Calculated properties

monoclinic Li$_3$TaO$_4$ (001) deposited on monoclinic Ga$_2$O$_3$ (100); r2SCAN+rVV10 with HSE06 band edges; VBO (Li$_3$TaO$_4$ − Ga$_2$O$_3$) -0.0349 eV; CBO (Li$_3$TaO$_4$ − Ga$_2$O$_3$) 1.95 eV
ε-GaSe (0001) deposited on hexagonal Si$_3$N$_4$ (0001); r2SCAN+rVV10 with HSE06 band edges; VBO (GaSe − Si$_3$N$_4$) -0.0608 eV; CBO (GaSe − Si$_3$N$_4$) -4.07 eV
hexagonal TiB$_2$ (0001)/rhombohedral Ca$_2$Pt$_3$O$_8$ (0001) interface; r2SCAN+rVV10 (remark: this method failed a lab check: work of separation); work of separation 6.49 J/m2
Fm-3m Pt(111) on F-43m TiPtGe(110), fit 2; r2SCAN+rVV10 (remark: this method failed a lab check: work of separation); work of separation 4.46 J/m2
Sn$_{0.09375}$Si$_{0.90625}$/Ge heterojunction on a (001) Si substrate; HSE06 + spin-orbit coupling; CBO (Ge − Sn0.09375Si0.90625) 0.429 eV; calculated bandgap of Sn0.09375Si0.90625 0.693 eV; calculated bandgap of Ge 0.455 eV
orthorhombic Cr$_2$B; PBEsol; crystallographic density D$_x$ 6.96 g/cm³; decomposition energy (negative if stable) -7 meV per atom; density of states at the Fermi energy 0.93 per eV per atom [measured: density 6.53 g/cm³ (orthorhombic, calculated from the unit cell)]
triclinic K$_5$Na$_3$Ta$_3$Nb$_5$O$_{24}$ (#1); r2SCAN; calculated E$_g$^dir 2.63 eV
tetragonal SnO (001)/orthorhombic CaMnO$_3$ (010) interface; r2SCAN+rVV10; work of separation 0.899 J/m2; shortest interatomic distance across the interface 2.65 Å; dipole potential step across the interface -2.37 eV
BaCuScTe3 (Cmcm); r2SCAN; E$_{form}$ -1.36 eV atom⁻¹
cubic ZrRu (100)/tetragonal CrO$_2$ (100) interface; r2SCAN+rVV10; work of separation 4.62 J/m2; shortest interatomic distance across the interface 1.93 Å; work function difference (ZrRu minus CrO$_2$) -2.29 eV
cubic ordered Sn$_{0.5}$Ge$_{0.5}$ (#216), partner: Zn(0001), face: (1 1 1); a learned potential, on a structure that it relaxed and DFT didn't; interfacial work of adhesion to (0001)-oriented zinc, with both relaxation and energies from an ML potential rather than DFT 1.29 J/m2; MLIP wetting ratio with Zn(0001) (MLIP-relaxed structure, no DFT relaxation) 1.071
orthorhombic Pd$_3$B (001)/orthorhombic Sr$_2$Ta$_2$O$_7$ (010) stack; r2SCAN+rVV10 with HSE06 band edges (remark: this method failed a lab check: a barrier's change between two metals on one substrate); E$_c$ − E$_F$ at the interface 0.274 eV; E$_F$ − E$_v$ at the interface 4.08 eV
α-Al (111)/β-PbF$_2$ (111) interface; r2SCAN+rVV10 (remark: this method failed a lab check: work of separation); work of separation 0.764 J/m2
FeB-type ZrGe (010)/orthorhombic HfSi (210) interface, coincidence cell 4; r2SCAN+rVV10; work of separation 2.65 J/m2; shortest interatomic distance across the interface 2.41 Å; work function difference (ZrGe minus HfSi) -0.622 eV
hcp Os (0001)/rock-salt CdO (100) interface, coincidence cell 2; r2SCAN+rVV10; shortest interatomic distance across the interface 2.21 Å; dipole potential step across the interface 1.68 eV
Ga$_{0.1875}$In$_{0.8125}$As/In$_{0.6875}$Ga$_{0.3125}$As$_{0.5}$P$_{0.5}$ heterojunction on a (001) InP substrate; HSE06 + spin-orbit coupling; CBO (In0.6875Ga0.3125As0.5P0.5 − Ga0.1875In0.8125As) 0.263 eV; VBO (Ga0.1875In0.8125As − In0.6875Ga0.3125As0.5P0.5) 0.261 eV; calculated bandgap of Ga0.1875In0.8125As 0.421 eV; calculated bandgap of In$_{0.6875}$Ga$_{0.3125}$As$_{0.5}$P$_{0.5}$ 0.945 eV
triclinic ordered TiGe$_{0.125}$Si$_{0.875}$ (#2); r2SCAN; crystallographic density D$_x$ 4.55 g/cm³; decomposition energy (negative if stable) 8 meV per atom; cohesive energy 5.40 eV atom⁻¹; density of states at the Fermi energy 0.24 per eV per atom
hexagonal VP (10$\bar{1}$0)/cubic CdSe (100) interface; r2SCAN+rVV10; shortest interatomic distance across the interface 2.55 Å; dipole potential step across the interface -0.845 eV
β-Ga1.75Al0.25O3/β-Ga1.25Al0.75O3 heterojunction on a (010) β-Ga1.25Al0.75O3 substrate; a dielectric-dependent hybrid + spin-orbit coupling; CBO (β-Ga1.25Al0.75O3 − β-Ga1.75Al0.25O3) 0.556 eV; calculated bandgap of β-Ga1.75Al0.25O3 5.42 eV; calculated bandgap of β-Ga1.25Al0.75O3 5.97 eV
ZrGe$_2$/Si (100) Schottky contact; r2SCAN; interfacial energy γ 0.498 J/m2
β-Mo$_2$N (001)/monoclinic Ga$_2$O$_3$ (100) stack; r2SCAN+rVV10 with HSE06 band edges (remark: this method failed a lab check: a barrier's change between two metals on one substrate); E$_c$ − E$_F$ at the interface -0.0497 eV; E$_F$ − E$_v$ at the interface 4.22 eV
Pnma PtSi(011) on I4/mmm K2HgO2(110); r2SCAN+rVV10; shortest interatomic distance across the interface 1.59 Å; dipole potential step across the interface 2.52 eV
fcc Pd (111)/hexagonal AlN (11$\bar{2}$0) interface; r2SCAN+rVV10 (remark: this method failed a lab check: work of separation); work of separation 2.66 J/m2
tetragonal AlInAs$_2$ (100) [zincblende (110)] deposited on rhombohedral RbDyS$_2$ (10$\bar{1}$4); r2SCAN+rVV10 with HSE06 band edges (remark: 4f levels left out); VBO (AlInAs$_2$ − RbDyS$_2$) 1.37 eV; CBO (AlInAs$_2$ − RbDyS$_2$) -0.372 eV
fcc Pt (111)/rhombohedral RbYS$_2$ (10$\bar{1}$4) stack; r2SCAN+rVV10 with HSE06 band edges (remark: this method failed a lab check: a barrier's change between two metals on one substrate); E$_c$ − E$_F$ at the interface 1.34 eV; E$_F$ − E$_v$ at the interface 1.88 eV
rhombohedral ordered Mg$_{0.5}$Cd$_{0.5}$O (#166); r2SCAN; E$_{form}$ -2.06 eV atom⁻¹
Al$_{0.875}$In$_{0.125}$N/Ga$_{0.4375}$Al$_{0.5625}$N heterojunction on a (0001) GaN substrate; HSE06 + spin-orbit coupling; CBO (Ga0.4375Al0.5625N − Al0.875In0.125N) 0.00631 eV; calculated bandgap of Al0.875In0.125N 4.34 eV; calculated bandgap of Ga0.4375Al0.5625N 4.22 eV
cubic YH$_2$ (111)/fcc Ni (111) interface; r2SCAN+rVV10; work of separation 2.69 J/m2; shortest interatomic distance across the interface 1.61 Å; work function difference (YH$_2$ minus Ni) -2.08 eV
tetragonal CuGaS$_2$ (110) deposited on orthorhombic YF$_3$ (010); r2SCAN+rVV10 with HSE06 band edges; VBO (CuGaS$_2$ − YF$_3$) 5.37 eV; CBO (CuGaS$_2$ − YF$_3$) -2.76 eV
SrFI/MgPSe$_3$ heterobilayer; r2SCAN+rVV10 with HSE06 band edges (remark: this method failed a lab check: barrier for holes); VBO (MgPSe$_3$ − SrFI) 0.618 eV
fcc Pt (110)/tetragonal Pb$_2$ZrTiO$_6$ (110) [perovskite (100)] stack; r2SCAN+rVV10 with HSE06 band edges (remark: this method failed a lab check: a barrier's change between two metals on one substrate); E$_F$ − E$_v$ at the interface 1.95 eV
In$_{0.5625}$Al$_{0.0625}$Ga$_{0.375}$As/InP heterojunction on a (110) InP substrate; HSE06 + spin-orbit coupling; CBO (InP − In$_{0.5625}$Al$_{0.0625}$Ga$_{0.375}$As) 0.257 eV; VBO (In$_{0.5625}$Al$_{0.0625}$Ga$_{0.375}$As − InP) 0.429 eV; calculated bandgap of In$_{0.5625}$Al$_{0.0625}$Ga$_{0.375}$As 0.698 eV; calculated bandgap of InP 1.38 eV